DFT results

When the etch step XeF2(g) → F (on 3 Rh) + XeF (on 1 Rh) (XeF2 breaking its Xe-F bond) on Rh(111) at zero adsorbate coverage (surface unit cell of 0.99 nm²) is calculated with r²SCAN+rVV10 (remark: r2SCAN+rVV10's magnetism here may be an artefact), the ZPE correction to the reaction energy (separated reactants → product) is -0.01 eV. When the etch step (*N)SiF3 + HF(g) + NH3(g) → *NH + NH3(g) + SiF4(g) (HF breaking the last Si-N back bond, with NH3 as the proton's relay; once the site has reacted with 2 HF) on a-Si3N4 slab carrying 4.3 F and 4.3 NH per nm² of surface (scission of the 1.67 Å bond at the Si with starting bonds Si-F 1.57, 1.58, 1.58 Å and Si-N 1.67 Å, in-plane cell area 1.16 nm²) is calculated with r²SCAN+rVV10 (remark: its edge-sharing tetrahedra may be unusually reactive; one patch of a glass that a learned potential made; one site of one small amorphous model; the surface is metastable, as it has a lower form), the ZPE correction to the reaction energy (separated reactants → separated products) is 0.07 eV. When the reaction Si-N + HF → Si-F + H-N of one molecule with one Si-N bond in amorphous SiN:H containing 20 at.% hydrogen (modeled as Si44N62H26) (at one 1.79 Å bond picked for a low transition state, with the attacked Si bonded to 1 H and 3 N, and the leaving N to 1 H and 2 Si at angles of 109° and 136° to the bond) is calculated with r²SCAN+rVV10 (remark: the glass is a bond-switching model; the molecule falls apart with no barrier), the ΔE_ZPE for the reaction (starting from the free gas and the empty glass) is 0.15 eV. When the reaction B-O + H2O → B-OH + H-O of one molecule with one B-O bond in borophosphosilicate glass with three B and two P to 14 Si (modelled as Si28B6P4O75) (at one 1.37 Å bond picked for a low transition state, with the attacked B bonded to 3 O, and the leaving O to 1 B and 1 Si at an angle of 123° to the bond) is calculated with r²SCAN+rVV10 (remark: the glass is a bond-switching model; other bonds change too), the ΔE_ZPE for the reaction (starting from the free gas and the empty glass) is 0.10 eV.